Computed values

With GGA-PBEsol, we obtain for MgWRh2 (space group P4/mmm) (+4.5% biaxial strain in the (100) plane, other dimensions held) a frequency of the lowest Γ-point optical mode (negative values denote imaginary frequencies) of 113.2 cm⁻¹.